(0 0 1)-oriented tetragonal CaPd₂Ga₂ surface (I4/mmm) by PBEsol -> work function 2.79 eV